Calculated properties

TlIn2GaSe4 (space group I222) by r2SCAN+rVV10 -> density of states effective mass for electrons 0.41 m_e, NC (300 K) 6.5e+18 cm⁻³, CB1–CB2 separation 1.67 eV, hole effective mass mp* 0.49 m_e, mh* (DOS) 0.67 m_e, VB effective density of states at 300 K 1.4e+19 cm⁻³
Gd3 Ge3 Ru2 (space group No. 63) by r²SCAN -> d ln μ/d ln V of the magnetic moment μ -0.02, bulk modulus 100 GPa
Cu2 Ga1 Pd3 (space group No. 65) by r²SCAN -> interband imaginary permittivity ε″ at 3 eV 9.5, interband imaginary permittivity ε″ at 5 eV 5.2
F3 Gd1 (space group No. 62) by r²SCAN -> elastic stiffness C44 53.8 GPa, elastic stiffness C55 63.4 GPa, elastic stiffness C66 55.6 GPa
Ir2 Ni4 Sr3 (space group No. 12) by r²SCAN -> DOS(EF) (with SOC) 0.58 per eV per atom
NiPt5Al2 (space group Pbam) by r²SCAN -> total magnetic moment per atom 0.2 μB per atom
Ag2 Ba3 Sr2 (space group No. 12) by r²SCAN (remark: metallic, and in good metals electrons carry most of the heat) -> Pugh ratio (K/G) 1.83, longitudinal sound velocity 2.32 km/s, shear wave velocity 1.30 km/s, mean sound velocity vm 1.45 km/s, Debye temp. 121 K, minimum lattice thermal conductivity 0.21 W/(m K)
Cu2NiSe2 (space group Ibam) by r²SCAN -> EFG Vzz (Cu) -1.67 ×10²¹ V/m², EFG asymmetry parameter η at the Cu site 0.03, Cu quadrupolar coupling magnitude 8.90 MHz, highest ν_NQR(Cu) 4.45 MHz, EFG Vzz (Ni) 0.36 ×10²¹ V/m², EFG asymmetry parameter η at the Ni site 0.30
CoSe5 (space group P2/m) by r²SCAN -> reflectance at 450 nm 51 %, reflectance at 550 nm 51 %, reflectance at 633 nm 51 %, reflectance at 650 nm 51 %
C18H30CdN4O6S2 (space group No. 2) by r2SCAN+rVV10 -> modulus of rigidity 7.1 GPa, Young's modulus E 18.7 GPa, Poisson ratio 0.31, density 1.77 g cm⁻³, bulk modulus 14.2 GPa, universal anisotropic index 2.4
Ga2 O3 (space group No. 160) by r²SCAN -> density of states effective mass for electrons 0.25 m_e, NC (300 K) 3.1e+18 cm⁻³, CB1–CB2 separation 3.57 eV, hole effective mass mp* 1.3 m_e, mh* (DOS) 2.2 m_e, VB effective density of states at 300 K 8.5e+19 cm⁻³
IrPTe (space group Pmn21) by r2SCAN + SOC -> bandgap (r2SCAN, SOC included) 0.39 eV
Nb2Pt9Al (space group P4/mmm) by r²SCAN -> ε1 at 633 nm 15, imaginary permittivity ε″ at 633 nm 33
Cs3MoF6 (space group I4/mmm) by r2SCAN+U -> mh* (ab plane) 13 m_e
MgMn2Pd5 (space group I4/mmm) by r²SCAN -> EFG Vzz (Mg) -0.10 ×10²¹ V/m², EFG asymmetry parameter η at the Mg site 0.00, Mg quadrupolar coupling magnitude 0.463 MHz, highest ν_NQR(Mg) 0.139 MHz, EFG Vzz (Mn) -0.99 ×10²¹ V/m², EFG asymmetry parameter η at the Mn site 0.00
B2 Co4 Ta1 (space group No. 65) by r²SCAN -> interband imaginary permittivity ε″ at 3 eV 17, interband imaginary permittivity ε″ at 5 eV 7.3